the reaction NH3* → NH2* + H* on Al-terminated NiAl(100) by harmonic transition-state theory on optB88-vdW//rev-vdW-DF2 (remark: the same calculation in rev-vdW-DF2 missed its lab check on barriers) -> log10 of the forward rate constant in s⁻¹ (200 °C) 6.0, log10 of the forward rate constant in s⁻¹ (300 °C) 7.1, log10 of the forward rate constant in s⁻¹ (400 °C) 7.9, log10 of the backward rate constant in s⁻¹ (300 °C, per site at unit coverages) -2.7, log10 of the reaction probability per collision from the gas (300 °C) 0.0
Mo–N(CH3)2 bond scission step Mo((CH3)3CN)2(N(CH3)2)2* → Mo((CH3)3CN)2(N(CH3)2)* + N(CH3)2* on an Mo(321) surface carrying 5.4 Si atoms nm⁻², 1.67 nm² cell by harmonic transition-state theory on RPBE//rev-vdW-DF2 (remark: may be too fast, as any rise to the separated fragments isn't counted; the reactant is unbound in this method, so this means little) -> log10 of the forward rate constant in s⁻¹ (200 °C) 13.0, log10 of the forward rate constant in s⁻¹ (300 °C) 13.1, log10 of the forward rate constant in s⁻¹ (400 °C) 13.1
reaction Rh(EtCp)(CO)2* → Rh(EtCp)(CO)* + CO* on Rh(111) precovered with 10.2 O per nm², 1.57 nm² cell by harmonic transition-state theory on rev-vdW-DF2 (remark: this method missed its lab check on clean surfaces' barriers; may be too fast, as any rise to the separated fragments isn't counted) -> log10 of the forward rate constant in s⁻¹ (200 °C) 9.9, log10 of the forward rate constant in s⁻¹ (300 °C) 10.4, log10 of the forward rate constant in s⁻¹ (400 °C) 10.8, log10 of the reaction probability per collision from the gas (300 °C, if the layer doesn't block it) 0.0
the reaction CCCH(O)O* → CCCHO* + O* on Ir(100) by harmonic transition-state theory on rev-vdW-DF2 (remark: this method missed its lab check on barriers) -> log10 of the forward rate constant in s⁻¹ (200 °C) 12.0, log10 of the forward rate constant in s⁻¹ (300 °C) 12.3, log10 of the forward rate constant in s⁻¹ (400 °C) 12.5, log10 of the backward rate constant in s⁻¹ (300 °C, per site at unit coverages) 4.4
reaction Ru(dmbd)(CO)3* + O* → Ru(CO)3* + CH3C(CH2)C(CH3)CH2O* on Ru(10-15) precovered with 5.9 O per nm², 1.69 nm² cell, dmbd: 2,3-dimethylbutadiene by harmonic transition-state theory on RPBE//rev-vdW-DF2 (remark: the layer rearranges into a higher form than its reference, and a lower one may exist; the search may have missed a lower arrangement of the layer; only an estimate, as no saddle converged; may be too fast, as any rise to the separated fragments isn't counted) -> log10 of the forward rate constant in s⁻¹ (200 °C, per site at unit coverages) 2.9, log10 of the forward rate constant in s⁻¹ (300 °C, per site at unit coverages) 5.4, log10 of the forward rate constant in s⁻¹ (400 °C, per site at unit coverages) 7.1
reaction Ti(CH3)2(Cp)* → Ti(CH3)2* + (Cp)* on Si/Ti-terminated Ti5Si3(0001) by harmonic transition-state theory on RPBE//rev-vdW-DF2 (remark: the program warned about an electronic state; the saddle has no imaginary mode on a rigid slab; the barrier may be far too high, as the path may not begin at the reactant's lowest pose; an earlier saddle may be higher) -> log10 of the forward rate constant in s⁻¹ (200 °C) 5.4, log10 of the forward rate constant in s⁻¹ (300 °C) 6.7, log10 of the forward rate constant in s⁻¹ (400 °C) 7.7, log10 of the backward rate constant in s⁻¹ (300 °C, per site at unit coverages) 5.0
HfNF3(ads) → HfNF2(ads) + F(ads) on HfN(100) with mixed Hf/N termination by harmonic transition-state theory on r²SCAN+rVV10//rev-vdW-DF2 (remark: the same calculation in rev-vdW-DF2 missed its lab check on barriers) -> log10 of the forward rate constant in s⁻¹ (200 °C) -1.5, log10 of the forward rate constant in s⁻¹ (300 °C) 1.0, log10 of the forward rate constant in s⁻¹ (400 °C) 2.8, log10 of the backward rate constant in s⁻¹ (300 °C, per site at unit coverages) 6.7
the reaction Ru(acac)3* → Ru(acac)2* + acac* on Al-terminated RuAl(100) precovered with 11.2 H per nm², 1.61 nm² cell, acac: acetylacetonate by harmonic transition-state theory on RPBE//rev-vdW-DF2 (remark: may be too fast, as any rise to the separated fragments isn't counted) -> log10 of the forward rate constant in s⁻¹ (200 °C) 11.0, log10 of the forward rate constant in s⁻¹ (300 °C) 11.5, log10 of the forward rate constant in s⁻¹ (400 °C) 11.9
surface reaction TaCl5* → TaCl4* + Cl* on silicon-terminated TaSi2(10-12) precovered with 6.5 CH3/nm², 1.53 nm² cell by harmonic transition-state theory on RPBE//rev-vdW-DF2 (remark: the surface itself rearranges; the layer rearranges into a higher form than its reference, and a lower one may exist; getting through the layer probably has a higher barrier; no saddle, and the path may rise further; may be too fast, as any rise to the separated fragments isn't counted; the reactant is unbound in this method, so this means little) -> log10 of the forward rate constant in s⁻¹ (200 °C) -19.3, log10 of the forward rate constant in s⁻¹ (300 °C) -14.2, log10 of the forward rate constant in s⁻¹ (400 °C) -10.6
the reaction cyclo[CH(SiI)CHCHCHCH]* → (Cp)* + SiI* on Co/Si-terminated CoSi2(110) by harmonic transition-state theory on rev-vdW-DF2 (remark: this method missed its lab check on barriers) -> log10 of the forward rate constant in s⁻¹ (200 °C) 6.9, log10 of the forward rate constant in s⁻¹ (300 °C) 8.2, log10 of the forward rate constant in s⁻¹ (400 °C) 9.1, log10 of the backward rate constant in s⁻¹ (300 °C, per site at unit coverages) 4.4
SiH2I2(ads) → SiH2I(ads) + I(ads) on tetragonal MoSi2(110) (Mo/Si termination) by harmonic transition-state theory on optB88-vdW//rev-vdW-DF2 (remark: the same calculation in rev-vdW-DF2 missed its lab check on barriers; it probably has a faster way to split; further bonds break past the saddle) -> log10 of the forward rate constant in s⁻¹ (200 °C) 10.7, log10 of the forward rate constant in s⁻¹ (300 °C) 11.0, log10 of the forward rate constant in s⁻¹ (400 °C) 11.2, log10 of the backward rate constant in s⁻¹ (300 °C, per site at unit coverages) 9.7, log10 of the reaction probability per collision from the gas (300 °C) 0.0
CH3CCH2* → CH3C* + CH2* on the Al/Cu-terminated θ-CuAl2(101) surface by harmonic transition-state theory on optB88-vdW//rev-vdW-DF2 (remark: the same calculation in rev-vdW-DF2 missed its lab check on barriers) -> log10 of the forward rate constant in s⁻¹ (200 °C) -3.0, log10 of the forward rate constant in s⁻¹ (300 °C) -0.3, log10 of the forward rate constant in s⁻¹ (400 °C) 1.6, log10 of the backward rate constant in s⁻¹ (300 °C, per site at unit coverages) 7.4